Simulation summary

[transition-state theory on r2SCAN+rVV10] bare ruthenium(0001), H2O adsorbed on a full inhibitor layer of hexanethiol (bound by HexSH → C6H13S* + ½ H2; 5.7 per nm²), 1.57 nm² cell (remark: this method missed its lab check on layers' densities and losses): Arrhenius activation energy of molecular desorption at 250 °C = 0.27 eV, log10 of the prefactor of molecular desorption in s⁻¹ at 250 °C = 15.3, base-10 logarithm of the rate constant for desorption of the intact molecule in s⁻¹ at 150 °C = 12.1, base-10 logarithm of the rate constant for desorption of the intact molecule in s⁻¹ at 250 °C = 12.7, base-10 logarithm of the rate constant for desorption of the intact molecule in s⁻¹ at 350 °C = 13.1
[transition-state theory on rev-vdW-DF2//r2SCAN+rVV10] a-SiO2 (4.1 OH/nm²), (dimethylamino)dimethyl(octyl)silane adsorbed, 2.90 nm² cell (remark: not checked against measurements; crowded by its periodic images; one patch of a glass that a learned potential made; the slab has a lower form): Arrhenius activation energy of molecular desorption at 250 °C = 1.22 eV, base-10 logarithm of the rate constant for desorption of the intact molecule in s⁻¹ at 150 °C = 5.5, base-10 logarithm of the rate constant for desorption of the intact molecule in s⁻¹ at 250 °C = 8.3, base-10 logarithm of the rate constant for desorption of the intact molecule in s⁻¹ at 350 °C = 10.1, base-10 logarithm of the rate constant for desorption of the intact molecule in s⁻¹ at 450 °C = 11.5
[LAK + defect scattering theory] ruthenium aluminide (space group Pm-3m, no. 221), S at the Ru position (remark: not checked against measurements): Δρ0/c in the dilute limit = 12.6 μΩ cm per at.%
[LDA on r2SCAN+rVV10 geometries] vacuum-separated ZrO2 (011) slab containing 8 cation planes and constructed from the non-centrosymmetric orthorhombic structure (space group Pca2_1), polar axis c, at -3% biaxial strain, bare, faces named by its polarization as cut (remark: not checked against measurements; the film left that phase as it relaxed, and what it became depends on the search): (E_slab − N·E_bulk)/(2A), with E_bulk at the same strain as the slab = 1.339 J/m^2, energy difference ΔE relative to the undeformed monoclinic (P21/c) bulk crystal = 436.5 meV per cation, vacuum level difference between the polar faces (positive minus negative) = 0.01 eV
[TASK on r2SCAN+rVV10 geometries] short-circuited Mo(110)/Pca2_1-Hf0.5Zr0.5O2(001)/Mo(110) heterostructure, 8 cation planes thick, ordered alloy, bcc Mo strained to fit the film, abrupt single-domain model, polarization counted from cubic fluorite, with 1/6 O added for each outermost cation at its top interface, polarized away from the top interface (remark: not checked against measurements): out-of-plane internal field E_int in the film (positive if parallel to the polarization) = 0.5 MV/cm
[HSE] (Si2Al)≡N• dangling bond near the Si3N4/polar Al0.25Ga0.75N interfaces, 1.2 Å into the amorphous Si3N4 from interface 1, the metal face, (0001), of Al0.25Ga0.75N against Si3N4, total charge 0, reaction: N• + H2 → N-H + H (remark: one path at one site in one model; the released atom ends up bonded, not free; an end point may not be fully relaxed; more than one step, with one saddle converged; the path dips below its end; not checked against measurements): reverse activation energy = 0.71 eV
[HSE06//r2SCAN+rVV10] single iridium adatom on the silicon (100)-(2×1) surface with one chlorine atom bonded to every dimer atom (remark: the same calculation in r2SCAN+rVV10 missed its lab check on barriers; the adatom is metastable, as it's lower once it enters or rearranges the surface; it may sink or react before it hops; it lies within the top layers, so is no ordinary adatom; the saddle lies beneath the surface): ΔE_hop, easy direction = 1.179 eV
[r2SCAN ΔSCF] Al2O3 (amorphous) between the (110) faces of two tungsten electrodes, Al atom (bonded to 4 O at 1.77 to 1.85 Å; 3.6 Å into the amorphous Al2O3 from the electrode's outer plane) in a stack (remark: atoms' shifts narrowly missed their lab check; one small model of the interface; the stack has a lower, rebuilt form; the oxide's binding energies are probably too high): Al 2p BE (vs. EF, calibrated to one measured line) = 75.70 eV
[transition-state theory on RPBE//r2SCAN+rVV10] H-covered silicon (001) surface with 2×1 periodicity, apart from the reaction site, containing one subsurface Sb atom just under the reaction site, reaction SiH2Cl2(g) → SiH2Cl* + Cl* (dissociative adsorption) at the two atoms of one dimer (bare Si and bare Si), 2.36 nm² cell (remark: r2SCAN+rVV10 missed its lab check on barriers): log10(rate/s⁻¹) per free site from the gas at 1 Torr, 400 °C = -4.6, log10(rate/s⁻¹) per free site from the gas at 1 Torr, 600 °C = -3.2, log10(rate/s⁻¹) per free site from the gas at 1 Torr, 800 °C = -2.3, log10(rate/s⁻¹) per free site from the gas at 1 Torr, 1000 °C = -1.6
[HSE06-D3//r2SCAN+rVV10] CF3COOH on the diamond (100) (2×1) reconstructed surface with each dimer atom capped by one H, coverage 0.99 per nm², intact (remark: not checked against measurements): adsorption energy E_ads (negative = exothermic) = -0.27 eV
[r2SCAN-D4//ωB97X-D3(BJ)] the gas-phase dissociative electron attachment e⁻ + Cr(acac)2 → Cr(acac)⁻ + acac, acac: acetylacetonato (remark: not checked against measurements): thermodynamic energy threshold E_thr at 0 K = 4.67 eV
[r2SCAN with semicore states] In2O3 in the amorphous phase, In atom (bonded to 6 O at 2.06 to 2.31 Å), defect-free, quenched sample 3 (remark: such values missed their lab check, which had only other elements; a learned potential made the glass): ¹¹⁵In quadrupole coupling C_Q (eQV_zz/h) = 305 MHz
[ωB97X-D3(BJ)] pre-reaction complex of the gas-phase oxidative addition Rh(CH2CHCH2)(CO) + NH3 → RhH(CH2CHCH2)(NH2)(CO), singlet: interatomic distance R(N-H) for the bond cleaved during the reaction = 1.01 Å, Mayer bond order for the nitrogen–hydrogen bond that undergoes cleavage in the reaction = 0.97, Rh–N distance (bond formed in the reaction) = 2.17 Å, MBO of the Rh–N bond that forms in the reaction = 0.34, Rh–H distance (bond formed in the reaction) = 2.69 Å, MBO of the Rh–H bond that forms in the reaction = 0.00
[DD-PBE0 on HSE06 geometries] theta-alumina, F at the O position, charge 0, spin 1/2, on the O site with 3 Al at a mean 1.79 Å, about Cs symmetry, nucleus: Al with 6 O at 1.84 to 2.01 Å, 3.23 Å from the atom with the most spin, mean of 2 alike (remark: this charge is never the stable one): N↑ − N↓ in the atom's Voronoi cell = 0.006 electrons
[r2SCAN+rVV10 + transition-state theory with a kT/h prefactor] near-interface O vacancy in Al2O3/GaN(0001), 4.8 Å into the amorphous Al2O3 from interface 1, the Ga face, (0001), of GaN against Al2O3, total charge 0, reaction: the O vacancy + H2 → 2 H on its cations (remark: one path at one site in one model; not checked against measurements): log10 kf (kf in s⁻¹, ZPE-corrected) at 125 °C = 1.1, log10 kf (kf in s⁻¹, ZPE-corrected) at 400 °C = 6.1, common logarithm of the zero-point-corrected back-reaction rate in s⁻¹ at 125 °C = -13.0, common logarithm of the zero-point-corrected back-reaction rate in s⁻¹ at 400 °C = -2.2
[LAK on r2SCAN geometries] amorphous In-Zn-O with In:Zn = 5:1, In atom (bonded to 5 O at 2.07 to 2.30 Å), defect-free, quenched sample 2 (remark: such values missed their lab check, which had only other elements; a learned potential made the glass): ¹¹⁵In quadrupole coupling C_Q (eQV_zz/h) = -216 MHz
[harmonic transition-state theory on optB88-vdW//rev-vdW-DF2] surface decomposition of PF2* to PF* + F* on the Si termination of Mo3Si(110) (remark: the same calculation in rev-vdW-DF2 missed its lab check on barriers): log10(k1/s⁻¹), forward step, T = 200 °C = 9.3, log10(k1/s⁻¹), forward step, T = 300 °C = 9.9, log10(k1/s⁻¹), forward step, T = 400 °C = 10.3, log10(k_rev/s⁻¹) at 300 °C, per site at unit coverages = 3.1
[HSE06 on r2SCAN geometries] amorphous InGaZnO4 of low density (5.53 g/cm³), H atom (neighbours Zn at 1.60 Å (which has 3 O), Zn at 2.04 Å (5 O); nearest O at 2.55 and 2.73 Å) at interstitial H (charge -1; as H on metal; nearest metals Zn at 1.6 Å, Zn at 2.0 Å, Zn at 2.6 Å, Ga at 3.1 Å and Ga at 3.2 Å) (remark: such values missed their lab check, which had only other elements; a learned potential made the glass; usually not the lowest form at this charge): ²H NMR quadrupolar coupling parameter C_Q = 0.055 MHz, EFG asymmetry parameter η = 0.31
[HSE] CaF2 (space group Fm-3m), vacancy of Ca next to interstitial H, in its lowest form at each charge (remark: not checked against measurements): (0/−) defect level above the top of the valence band = 1.47 eV, pressure coefficient of the (0/-1) transition level relative to the valence band maximum = 30 meV/GPa, shift per unit pressure of the (0/-1) trap depth measured from the conduction band edge, EC − ET = 46 meV/GPa
[r2SCAN+rVV10] rutile TiO2, (100) film strained 50% of the way to the lattice of MoO2, space group Pnnm, the ideal rutile cell's axes (remark: not checked against measurements; undoped rutile TiO2 comes out much too soft): ionic polarisation using formal charges = 0.0 μC/cm2
[r2SCAN+rVV10] Se-site Nb in free-standing 2H-WSe2 single layer (remark: a lower bound, as the guest's own compounds aren't counted; not checked against measurements): energy of formation when neutral, tungsten-rich, taking niobium from its bcc crystal = 3.50 eV, energy of formation when neutral, selenium-rich, taking niobium from its bcc crystal = 4.31 eV
[rev-vdW-DF2] Mo-site Hf in free-standing 2H-MoSe2 single layer: most stable charge state for EF at midgap = -1 e
[r²SCAN] amorphous In-Ga-Zn-O (In:Ga:Zn = 1:1:4), Ga atom (bonded to 4 O; 3.05 Å from the defect) at interstitial H (charge -1; as a hydroxyl; nearest metals Zn at 2.4 Å, Zn at 2.6 Å, Zn at 2.6 Å, Ga at 2.7 Å and In at 2.7 Å) (remark: not checked against measurements; a learned potential made the glass; the structure isn't a minimum in HSE06; it may ionize in a larger cell; metals trap two of the electrons, and in HSE06 such forms are almost never as stable as charge +1; without the cell's charged background, about 0.2 eV higher per unit of positive charge; with the core hole its sign may differ): initial-state ΔBE(Ga 1s) vs. the Ga mean in the defect-free film = 0.01 eV, change in the atom's initial-state Ga 1s binding energy on introducing the defect = 0.02 eV
[transition-state theory on RPBE//r2SCAN+rVV10] clean silicon (001) surface with a 2×1 reconstruction, reaction Ge2H6(g) → Ge2H5* + H* (dissociative adsorption; Ge2H5 goes to the Ge atom and H to the Si atom) at the two atoms of one dimer (bare Si and bare Ge), 2.36 nm² cell (remark: r2SCAN+rVV10 missed its lab check on barriers; a barrierless path may exist): log10(rate/s⁻¹) per free site from the gas at 1 Torr, 400 °C = -1.8, log10(rate/s⁻¹) per free site from the gas at 1 Torr, 600 °C = -1.0, log10(rate/s⁻¹) per free site from the gas at 1 Torr, 800 °C = -0.5, log10(rate/s⁻¹) per free site from the gas at 1 Torr, 1000 °C = -0.1